First-principles data

Q: What does HSE06 give for Sn replacing In (Sn_In) in hexagonal In2PdHf6 in #189 (1 in 6)?
A: The ΔE_sub is -0.7 eV.

Q: What does HSE06 give for Ga replacing Al (Ga_Al) in orthorhombic AlNi5 in #65 (1 in 6) (remark: doubtful: it includes the strain energy of another functional's geometry)?
A: The ΔE_sub is 0.6 eV.

Q: What does LDA give for N replacing C (N_C) in rhombohedral Hf2MgC in #166 (1 in 13) (remark: doubtful: it includes the strain energy of another functional's geometry)?
A: The ΔE_sub is -2.3 eV.

Task: estimate the HSE06 result for Co substituting for Ni in Ni4AgIn in F-43m (1 in 16) (remark: doubtful: it includes the strain energy of another functional's geometry).
Answer: ΔE_sub -2.8 eV

Q: What does TM give for Ta replacing Hf (Ta_Hf) in rhombohedral Mo3NbHf2 in #166 (1 in 8) (remark: doubtful: it includes the strain energy of another functional's geometry)?
A: The ΔE_sub is 0.4 eV.

Q: What does r2SCAN give for Y substituting for Sr (site 1 of 2) in Sr3SbO6 in R-3 (1 in 12)?
A: The ΔE_sub is -4.9 eV.

Q: What does PBEsol give for Au replacing Cu (Au_Cu) (6-fold site) in hexagonal Cu4PtSr in #187 (1 in 24)?
A: The ΔE_sub is -0.5 eV.

Q: What does r2SCAN+SOC give for B replacing C (B_C) (next to 2 Ta and 4 Ti) in cubic Ti3TaC4 in #221 (1 in 16) (remark: doubtful)?
A: The ΔE_sub is 0.8 eV.

Q: What does PET-OMat-S+D3(BJ) (machine-learned potential) give for Bi substituting for Zr in Ba2ZrTiO6 in P4mm (1 in 4)?
A: The ΔE_sub is 8.1 eV.

Task: estimate the PBEsol result for Cd replacing Al (Cd_Al) in cubic Al2Rh6B in #225 (1 in 8).
Answer: ΔE_sub 1.9 eV

Q: What does r2SCAN give for vanadium replacing Ag in chalcopyrite silver thiogallate (1 in 8)?
A: The ΔE_sub is 0.4 eV.

Task: estimate the r2SCAN+D3(BJ)-ATM result for Te replacing P (Te_P) (site 4 of 6) in triclinic RuP3 in #2 (1 in 36).
Answer: ΔE_sub 3.1 eV

Task: estimate the HSE06 result for Se replacing N (Se_N) in cubic manganese mononitride in #225 (1 in 16) (remark: not the ground state; doubtful: it includes the strain energy of another functional's geometry).
Answer: ΔE_sub 2.6 eV

Q: What does r2SCAN give for Pt replacing Cu (Pt_Cu) (site 1 of 3) in hexagonal Sn5Cu6Au in #187 (1 in 18) (remark: doubtful)?
A: The ΔE_sub is -1.3 eV.

Task: estimate the PBEsol result for La replacing Y (La_Y) in tetragonal BiCu2YO2Se2 in #99 (1 in 4).
Answer: ΔE_sub 0.0 eV

Q: What does r2SCAN give for Sn replacing vanadium (Sn_V) in cubic AlV4Se8 in #216 (1 in 8) (remark: doubtful: the cells may be in different spin or electronic states, so their differences needn't come from the stated change)?
A: The ΔE_sub is 0.9 eV.

Q: What does r2SCAN+rVV10 give for Se substituting for P in SrPd3P in Pm (1 in 6)?
A: The ΔE_sub is 0.7 eV.

Q: What does r2SCAN give for Sn replacing Al (Sn_Al) (next to 4 As) in tetragonal Al3GaP2As2 in #115 (1 in 12)?
A: The ΔE_sub is 2.1 eV.

Q: What does SOGGA give for Ta replacing Sc (Ta_Sc) in cubic Os7Sc4Ge6 in #229 (1 in 8)?
A: The ΔE_sub is 0.8 eV.

Task: estimate the N12 result for Ta replacing Au (Ta_Au) in L12-ordered CuAu3 (1 in 24) (remark: doubtful: it includes the strain energy of another functional's geometry).
Answer: ΔE_sub 0.8 eV

Q: What does r2SCAN give for P substituting for N (site 4 of 6) in ScGa2Al3N6 in P3m1 (1 in 18)?
A: The ΔE_sub is 2.9 eV.

Q: What does TM give for Hg replacing In (Hg_In) (site 7 of 8) in monoclinic In8P4As3Sb in #8 (1 in 16) (remark: doubtful: it includes the strain energy of another functional's geometry)?
A: The ΔE_sub is 1.0 eV.

Task: estimate the r2SCAN result for Pt replacing Zr (Pt_Zr) in monoclinic zirconium dioxide in #14 (1 in 8).
Answer: ΔE_sub 10.5 eV

Task: estimate the MS0 result for Ge replacing Bi (Ge_Bi) (site 1 of 2) in tetragonal Bi3La4Te in #139 (1 in 12) (remark: doubtful: it includes the strain energy of another functional's geometry).
Answer: ΔE_sub 0.5 eV

Task: estimate the HSE06 result for Fe replacing Co (Fe_Co) (6-fold site) in hexagonal In4Co2Sc3 in #174 (1 in 6) (remark: doubtful: it includes the strain energy of another functional's geometry).
Answer: ΔE_sub 0.5 eV

Q: What does r2SCAN give for Zn replacing In (Zn_In) (next to 3 As and 1 P) in CuPt-ordered InP0.5As0.5 in #160 (1 in 14)?
A: The ΔE_sub is 0.7 eV.

Task: estimate the r2SCAN-L result for As replacing P (As_P) (3-fold site) in hexagonal ZnLaMg2P3 in #194 (1 in 18) (remark: doubtful: it includes the strain energy of another functional's geometry).
Answer: ΔE_sub 0.1 eV

Q: What does LDA give for Si substituting for Al (site 1 of 3) in AgAl5 in P-3m1 (1 in 20)?
A: The ΔE_sub is 0.4 eV.

Task: estimate the r2SCAN result for Zn replacing Ni (Zn_Ni) (next to 4 Fe, 6 Ni and 2 Pd) in tetragonal Ni3PdPt2Fe2 in #99 (1 in 12).
Answer: ΔE_sub -0.1 eV

Task: estimate the PBEsol result for Cd replacing Zn (Cd_Zn) in rhombohedral ZnNiPd2Sc4 in #166 (1 in 4).
Answer: ΔE_sub 0.3 eV

Q: What does PBEsol give for Si replacing C (Si_C) (site 1 of 3) in trigonal TiHf5C3N3 in #156 (1 in 9)?
A: The ΔE_sub is 2.7 eV.

Task: estimate the HSE06 result for In replacing Si (In_Si) in orthorhombic CdLi2SiO4 in #31 (1 in 4) (remark: doubtful: it includes the strain energy of another functional's geometry).
Answer: ΔE_sub 8.6 eV